Simulation summary

C5H5O4Cl in P-1, triclinic by r²SCAN+rVV10 -> ΔHf -0.6 eV per atom
Sn4In5Sr2 in C2/m, monoclinic by r²SCAN -> ΔHf -0.3 eV per atom
WMn2P12 in C2/c by r²SCAN -> ΔHf -0.3 eV per atom
AuNi4Tb in F-43m, cubic by r²SCAN -> ΔHf -0.4 eV per atom